Au₃Cu₂In (010) (Cmmm, no. 65), 19.4 Å film by HSE06 hybrid DFT → work function 4.56 eV
BaSrO₂ (P6̄m2, no. 187) by HSE06 hybrid DFT → theoretical smallest direct gap 4.315 eV
RbTlCdSe2 (C2/m), Pb substituting for Tl, 25% Pb by r2SCAN meta-GGA → lattice constant a 17.61 Å, lattice constant b 4.408 Å, lattice constant c 9.868 Å, mean distance from the doped site to its 3 nearest neighbours 2.910 Å, change in volume per atom -2.806 %
A15 V₃Pt (Pm3̄n, no. 223), Hf atom occupying a vanadium lattice site (Hf_V), 4.17% Hf by r2SCAN meta-GGA → lattice constant a 4.812 Å, mean distance from the doped site to its 14 nearest neighbours 2.852 Å, change in volume per atom 1.809 %
Ba₂NiP (112̄0) (R3m, no. 160), 8.2 Å film by GGA-PBEsol → theoretical band gap 0.00 eV
Pd₂Au₂Al (101) (I4/mmm, no. 139), 8.6 Å film by mBEEF → work function 4.63 eV
Sc₅O₂ (P1̄, no. 2) by r2SCAN meta-GGA → lattice constant a 5.535 Å, lattice constant b 6.126 Å, lattice constant c 7.648 Å
UAg₂Tl₂Se₄ (010) (C2/m, no. 12), 4.2 Å film by r2SCAN meta-GGA → electron affinity 4.52 eV
MgCd₂S₃ (001) (Immm, no. 71), 11.3 Å film by r2SCAN meta-GGA → electron affinity 4.62 eV
Hf5Zr2C3N4 (Cm), Se substituting for N (site 3 of 4), 1 in 12 by TM → density of states within about 0.4 eV of the Fermi level 0.255 states/eV per atom
Ti₂MnFe (P4/mmm, no. 123) by GGA-PBEsol → density of states within about 0.2 eV of the Fermi level 0.662 states/eV per atom, mean Fermi velocity 3.808 10⁵ m/s, spin polarisation near the Fermi level -31.25 %, shear modulus (Hill average) 87.99 GPa, Young's modulus (Hill average) 230.1 GPa, elastic constant C11 371.1 GPa
Zr₂Co₁₂P₇ (P6̄, no. 174), Nb atom occupying a Zr lattice site (Nb_Zr) (18-fold site), 1 in 4 by MACE-MPA-0 (machine-learned potential) → substitution energy 1.54 eV
UWC₂ (001) (Pnma, no. 62), 16.5 Å film by r2SCAN meta-GGA → density of states within about 0.2 eV of the Fermi level 0.915 states/eV per atom
Rb₂KTcO₄ (100) (I4̄, no. 82), 12.7 Å film by GGA-PBEsol → electron affinity 2.43 eV
WZ gallium monoarsenide by GGA-PBEsol → bulk modulus 69 GPa; vs measured: GaAs (F-43m): bulk modulus = 75.5 GPa
Mg₃TaPd₄ (110) (P4/mmm, no. 123), 8.3 Å film by r2SCAN meta-GGA → density of states within about 0.2 eV of the Fermi level 0.560 states/eV per atom
AuAg5Zn6 (P-1), neutral Au-on-Ag antisite (site 3 of 3), 24-atom cell by OFR2 (remark: doubtful: the k-mesh, or the interpolation on it, may be too coarse) → density of states within about 0.4 eV of the Fermi level 0.235 states/eV per atom
TiW₂ (100) (I4/mmm, no. 139), 11.0 Å film by r2SCAN+SOC → density of states within about 0.2 eV of the Fermi level 0.950 states/eV per atom
TiNi₂Ga (P4/mmm, no. 123), neutral Ti vacancy defect (Vac_Ti), 32-atom cell by HSE06 hybrid DFT → density of states within about 0.4 eV of the Fermi level 0.484 states/eV per atom
Sr2ZnO3 (C2/c), (001) surface, 17.7 Å film by TASK (remark: doubtful) → theoretical smallest direct gap 4.040 eV
Hg2Mo2O7 (P-1), W substituting for Mo (site 1 of 2), 1 in 8 by GGA-PBEsol (remark: doubtful: two programs disagree under PBEsol) → substitution energy -0.76 eV
Nb5WMo4 (P4/mmm), (101) surface, 6.3 Å film by GGA-PBEsol → surface energy 3.39 J/m2
Ti5V3Al2N6 (P3m1), Mn substituting for V (site 1 of 3), 11.1% Mn by GGA-PBEsol → density of states within about 0.4 eV of the Fermi level 0.481 states/eV per atom, spin polarisation near the Fermi level 4.10 %, net spin moment of the cell 3.966 μB, largest spin moment on one atom 2.934 μB
Rb₂AgCl₇ (C2/m, no. 12), neutral Cl vacancy defect (Vac_Cl) (next to 2 Cl), 40-atom cell by HSE06 hybrid DFT (remark: doubtful: the result may have an error that comes from the set-up or the analysis) → theoretical widest gap near the Fermi level 0.902 eV